DFT results

With LAK on r²SCAN geometries, we obtain for an O atom (bonded to 3 Ga; 3.00 Å from the defect) at an O vacancy (charge +2; the missing O was bonded to 1 In and 3 Ga; nearest metals In at 2.0 Å, Ga at 2.2 Å, Ga at 2.4 Å, Ga at 2.8 Å and Ga at 3.3 Å) in a-In-Ga-O (cation ratio In:Ga = 1:5) (remark: such values missed their lab check; a learned potential made the glass; includes a lasting rearrangement of the glass) a NQCC C_Q for ¹⁷O of 5.24 MHz.

With r2SCAN, we obtain for an O atom (neighbours Zn at 2.00 Å (which has 3 O), Zn at 2.02 Å (5 O), In at 2.06 Å (5 O), In at 2.14 Å (5 O); 2.75 Å from the defect) at an O vacancy holding one H (charge +1; as H on metal; the missing O was bonded to 3 In and 1 Zn; nearest metals Zn at 1.9 Å, In at 2.2 Å, In at 2.6 Å, In at 2.7 Å and Zn at 2.7 Å) in amorphous In-Zn oxide (In:Zn = 1:1) (remark: such values missed their lab check; a learned potential made the glass) a NQCC C_Q for ¹⁷O of -2.37 MHz and an EFG tensor asymmetry of 0.82.

With HSE06 on r²SCAN geometries, we obtain for an O atom (bonded to 2 In and 1 Ga; 3.25 Å from the defect) at an O vacancy holding two H (charge 0; as two H on metals; the missing O was bonded to 3 In; nearest metals In at 2.1 Å, In at 2.1 Å, In at 2.1 Å, Ga at 3.2 Å and Zn at 3.7 Å) in amorphous InGaZnO_x (In/Ga/Zn molar ratio 1/2/1) (remark: such values missed their lab check; a learned potential made the glass) a NQCC C_Q for ¹⁷O of 5.03 MHz.

With r2SCAN, we obtain for an O atom (of a hydroxyl; neighbours Ga at 1.99 Å (which has 5 O), Ga at 2.00 Å (4 O), In at 2.44 Å (6 O); H at 0.970 Å; 0.97 Å from the defect) at interstitial H (charge +1; as a hydroxyl; nearest metals Ga at 2.5 Å, Ga at 2.6 Å, In at 2.9 Å, In at 3.3 Å and Zn at 3.5 Å) in amorphous In-Ga-Zn oxide (In:Ga:Zn = 1:3:2) (remark: such values missed their lab check; a learned potential made the glass) a NQCC C_Q for ¹⁷O of -6.54 MHz and an EFG tensor asymmetry of 0.32.